Computed values

Compound  Symmetry  Method  Remark  Energy of formation [eV per atom]
Ti₆CuTeSe  P6̄, No. 174  SevenNet-l3i5 (machine-learned potential)  -  -0.49
Ta₅W₄  I4/mmm, No. 139  PET-OMat-S (machine-learned potential)  -  -0.08
Hf₄ZrSe₈Te₂  P3m1, No. 156  PET-OMAD-S (machine-learned potential)  doubtful: it includes the strain energy of another functional's geometry  -1.22
ScNiGa  P6̄2m, No. 189  LDA  doubtful: it includes the strain energy of another functional's geometry  -0.71